Q: What does DD-PBE0 on HSE06 geometries give for a nearest-neighbor Hf_Al–C_Al pair in corundum (Al2O3) (charge +1, spin 1/2, about C3 symmetry, nucleus: O with 1 C at 1.39 Å and 3 Al at 1.96 to 2.21 Å, 1.39 Å from the atom with the most spin, mean of 3 alike) (remark: this charge is never the stable one)?
A: The isotropic ¹⁷O hyperfine coupling a is -36.3 MHz, the axial ¹⁷O hyperfine coupling b (A∥ = a + 2b) is -12.7 MHz, the quadrupole coupling eQVzz/h of ¹⁷O is -9.34 MHz and the net spin on the atom (in its Voronoi cell) is 0.063 electrons.

Q: What does PBEsol on HSE06 geometries give for a nearest-neighbor In_Hf–In_Hf pair in m-HfO2 (charge -1, spin 1/2, about C1 symmetry, nucleus: O with 2 Hf at 2.01 to 2.13 Å and 1 In at 2.11 Å, 2.78 Å from the atom with the most spin) (remark: this charge is never the stable one)?
A: The isotropic ¹⁷O hyperfine coupling a is -7.37 MHz, the axial ¹⁷O hyperfine coupling b (A∥ = a + 2b) is -12.3 MHz, the quadrupole coupling eQVzz/h of ¹⁷O is -1.97 MHz and the net spin on the atom (in its Voronoi cell) is 0.078 electrons.

Task: estimate the DD-PBE0 on HSE06 geometries result for La on Zr's site next to Ti on Zr's site in monoclinic ZrO2 [P21/c] (charge 0, spin 1/2, about C1 symmetry, nucleus: O with 3 Zr at 2.05 to 2.18 Å, 2.71 Å from the atom with the most spin) (remark: a lower, rearranged state exists).
Answer: isotropic ¹⁷O hyperfine coupling a -3.05 MHz, axial ¹⁷O hyperfine coupling b (A∥ = a + 2b) -3.84 MHz, quadrupole coupling eQVzz/h of ¹⁷O -0.59 MHz and net spin on the atom (in its Voronoi cell) 0.021 electrons

Q: What does DD-PBE0 on HSE06 geometries give for a nearest-neighbor O_i–W_Hf pair in ordered Hf0.5Zr0.5O2 [Pc] (polar orthorhombic phase, Hf and Zr in alternate (001) planes, charge -2, spin 1, about C1 symmetry, nucleus: O with 3 Zr at 2.07 to 2.87 Å, 1 Hf at 2.08 Å and 2 O at 2.29 to 2.37 Å, part of the defect, 3.17 Å from the atom with the most spin)?
A: The isotropic ¹⁷O hyperfine coupling a is 0.17 MHz, the axial ¹⁷O hyperfine coupling b (A∥ = a + 2b) is -0.26 MHz, the quadrupole coupling eQVzz/h of ¹⁷O is 1.78 MHz and the net spin on the atom (in its Voronoi cell) is 0.005 electrons.